| Crystal | Theory | Remark | Reaction energy (each species adsorbed separately) [eV] |
|---|---|---|---|
| the reaction NH2* + NH* → NH3* + N* on Hf/N-terminated HfN(100) | RPBE//rev-vdW-DF2 | not checked against measurements; the program warned about an electronic state | 1.52 |